Q: What does DFT-PBE give for ordered Hf0.25Zr0.25Ti0.5O2 (C222) (+4.5% isotropic strain within the (001) plane)?
A: The ΔE vs. the undeformed cell is 30.16 meV atom⁻¹ and the direction-averaged in-plane stress σ_ip (positive for tension) is 8.345 GPa.

Q: What does LAK give for wurtzite CdSe (P63mc) (-3% [0001] uniaxial strain)?
A: The ΔE vs. the undeformed cell is 4.846 meV atom⁻¹ and the longitudinal stress in uniaxial tension (+) or compression (−) is -1.704 GPa.

Q: What does CHGNet 0.3.0 (machine-learned potential) give for ZnSiO3 (C2/m) (-0.8% biaxial strain in the (010) plane)?
A: The ΔE vs. the undeformed cell is 1.227 meV atom⁻¹ and the direction-averaged in-plane stress σ_ip (positive for tension) is -2.438 GPa.

Q: What does DFT-PBEsol give for BaB6 (Pm-3m) (+1.5% biaxial strain in the (111) plane)?
A: The ΔE vs. the undeformed cell is 4.898 meV atom⁻¹ and the direction-averaged in-plane stress σ_ip (positive for tension) is 4.767 GPa.

Task: estimate the DFT-PBE result for Ga2BAs3 (P3m1) (+2% isotropic strain within the (0001) plane).
Answer: ΔE vs. the undeformed cell 7.762 meV atom⁻¹ and direction-averaged in-plane stress σ_ip (positive for tension) 2.981 GPa

Task: estimate the rev-vdW-DF2 result for a 2D sheet of ordered Sn0.5Ge0.5Se0.5Te0.5 (uniaxial strain ε_xx = +2%, x ∥ shortest lattice vector).
Answer: ΔE vs. the undeformed cell 1.391 meV atom⁻¹ and in-plane uniaxial stress (+ tensile, − compressive) 0.967 N/m

Task: estimate the DFT (LDA) result for ZrSnS2Se2 (P3m1) (-2% [1-100] uniaxial strain).
Answer: ΔE vs. the undeformed cell 3.574 meV atom⁻¹ and longitudinal stress in uniaxial tension (+) or compression (−) -2.526 GPa

Q: What does PET-OMAD-S (machine-learned potential) give for alpha-quartz SiO2 (P3121) (+2.25% biaxial (0001) strain at constant perpendicular cell length)?
A: The ΔE vs. the undeformed cell is 3.317 meV atom⁻¹ and the direction-averaged in-plane stress σ_ip (positive for tension) is 1.727 GPa.

Task: estimate the rigid-ion Morse (force field) result for ordered Ba0.5Sr0.5TiO3 (Fm-3m) (sheared by +1.12% between the [001] and [110] axes).
Answer: ΔE vs. the undeformed cell 0.626 meV atom⁻¹ and shear stress τ 1.437 GPa

Q: What does PET-OMat-S+D3(BJ) (machine-learned potential) give for CdCl2 (R-3m) (uniaxial ε_[11-20] = +2%, ε_⊥ = 0)?
A: The ΔE vs. the undeformed cell is 1.617 meV atom⁻¹ and the longitudinal stress in uniaxial tension (+) or compression (−) is 0.996 GPa.

Task: estimate the DFT-PBEsol result for ordered Si0.5Ge0.5 (Pmma) (sheared by +3.6% between the [010] and [100] axes).
Answer: ΔE vs. the undeformed cell 3.633 meV atom⁻¹ and shear stress τ 1.500 GPa

Q: What does PBE+D3(BJ) give for ordered MoS1.5Se0.5 (P3m1) (+1.5% [1-100] uniaxial strain)?
A: The ΔE vs. the undeformed cell is 2.509 meV atom⁻¹ and the longitudinal stress in uniaxial tension (+) or compression (−) is 2.969 GPa.

Task: estimate the DFT-PBE result for SrBiO2I (Cmcm) (+1% biaxial strain in the (010) plane).
Answer: ΔE vs. the undeformed cell 1.565 meV atom⁻¹ and direction-averaged in-plane stress σ_ip (positive for tension) 1.026 GPa

Q: What does DFT (r2SCAN) give for Ag3CuNi2Sn2 (Pm) (uniaxial ε_[001] = +2%, ε_⊥ = 0)?
A: The ΔE vs. the undeformed cell is 2.901 meV atom⁻¹ and the longitudinal stress in uniaxial tension (+) or compression (−) is 2.918 GPa.

Q: What does WC give for MgSnN2 (P3m1) (-0.8% isotropic strain within the (11-20) plane)?
A: The ΔE vs. the undeformed cell is 1.153 meV atom⁻¹ and the direction-averaged in-plane stress σ_ip (positive for tension) is -1.612 GPa.

Task: estimate the GFN1-xTB (tight binding) result for SnGe2 (C2/m) (+2% isotropic strain within the (001) plane).
Answer: ΔE vs. the undeformed cell 7.036 meV atom⁻¹ and direction-averaged in-plane stress σ_ip (positive for tension) 2.029 GPa

Q: What does PBE+D3 give for Se (P3121) (-2.25% biaxial (0001) strain at constant perpendicular cell length)?
A: The ΔE vs. the undeformed cell is 4.530 meV atom⁻¹ and the direction-averaged in-plane stress σ_ip (positive for tension) is -0.930 GPa.

Q: What does MACE-MPA-0+D3(BJ) (machine-learned potential) give for AlN (F-43m) (+2% biaxial strain in the (111) plane)?
A: The ΔE vs. the undeformed cell is 12.44 meV atom⁻¹ and the direction-averaged in-plane stress σ_ip (positive for tension) is 9.190 GPa.

Q: What does DFT-PBEsol give for a sheet of Ga4Te2SeS (-2% uniaxial strain along a shortest lattice vector)?
A: The ΔE vs. the undeformed cell is 2.991 meV atom⁻¹ and the in-plane uniaxial stress (+ tensile, − compressive) is -1.415 N/m.

Task: estimate the PET-OMAD-S (machine-learned potential) result for 1T-PdTe2 (sheared by +1.12% between the [1-100] and [0001] axes).
Answer: ΔE vs. the undeformed cell 0.298 meV atom⁻¹ and shear stress τ 0.344 GPa

Task: estimate the MACE-MPA-0 (machine-learned potential) result for BaSr2Ru3O9 (P4/mmm) (-0.5% biaxial strain in the (100) plane).
Answer: ΔE vs. the undeformed cell 0.433 meV atom⁻¹ and direction-averaged in-plane stress σ_ip (positive for tension) -1.095 GPa

Task: estimate the DFT (LDA) result for BaCaF2Cl2 (P4mm) (+1.6% uniaxial strain along [001], other dimensions held).
Answer: ΔE vs. the undeformed cell 0.928 meV atom⁻¹ and longitudinal stress in uniaxial tension (+) or compression (−) 1.347 GPa

Task: estimate the PBE+D3 result for wurtzite LiCl (sheared by +4.5% between the [0001] and [11-20] axes).
Answer: ΔE vs. the undeformed cell 1.109 meV atom⁻¹ and shear stress τ 0.395 GPa

Q: What does DFT-PBEsol give for GaScO3 (R-3) (+1.5% uniaxial strain along [11-20], other dimensions held)?
A: The ΔE vs. the undeformed cell is 2.251 meV atom⁻¹ and the longitudinal stress in uniaxial tension (+) or compression (−) is 4.953 GPa.

Task: estimate the RPBE result for Ta3VN4O4 (Cm) (+3% uniaxial strain along [010], other dimensions held).
Answer: ΔE vs. the undeformed cell 11.65 meV atom⁻¹ and longitudinal stress in uniaxial tension (+) or compression (−) 9.033 GPa

Task: estimate the SevenNet-0 (machine-learned potential) result for Ba2SnTiO6 (P4mm) (sheared by +3% between the [001] and [100] axes).
Answer: ΔE vs. the undeformed cell 3.481 meV atom⁻¹ and shear stress τ 2.650 GPa

Q: What does MACE-MPA-0 (machine-learned potential) give for ordered Sc0.5Al0.5N (P-6m2) (sheared by +4.5% between the [1-100] and [0001] axes)?
A: The ΔE vs. the undeformed cell is 10.82 meV atom⁻¹ and the shear stress τ is 6.589 GPa.

Q: What does rigid-ion Morse (force field) give for Ba3Ti2SnO9 (Cmmm) (+0.75% isotropic strain within the (010) plane)?
A: The ΔE vs. the undeformed cell is 1.521 meV atom⁻¹ and the direction-averaged in-plane stress σ_ip (positive for tension) is 2.434 GPa.

Q: What does PET-OMat-S+D3(BJ) (machine-learned potential) give for Janus SnSSe (P3m1) (+0.8% biaxial strain in the (0001) plane)?
A: The ΔE vs. the undeformed cell is 1.112 meV atom⁻¹ and the direction-averaged in-plane stress σ_ip (positive for tension) is 0.816 GPa.

Task: estimate the DFT (LDA) result for Ba3Sn2As4 (P21/c) (uniaxial ε_[001] = +3.6%, ε_⊥ = 0) (remark: doubtful).
Answer: ΔE vs. the undeformed cell 8.757 meV atom⁻¹

Task: estimate the DFT-PBEsol result for RbSO2F (P21/m) (+1% isotropic strain within the (001) plane).
Answer: ΔE vs. the undeformed cell 0.153 meV atom⁻¹ and direction-averaged in-plane stress σ_ip (positive for tension) 0.422 GPa

Q: What does PET-OMAD-S (machine-learned potential) give for LiLaAg2 (P4/mmm) (uniaxial ε_[110] = +1.6%, ε_⊥ = 0)?
A: The ΔE vs. the undeformed cell is 0.967 meV atom⁻¹ and the longitudinal stress in uniaxial tension (+) or compression (−) is 0.830 GPa.